orthorhombic Li<sub>2</sub>ScF<sub>5</sub> (space group Immm), pressure: 6 GPa
functional: PBEsol
calculated band-gap energy: 6.31 eV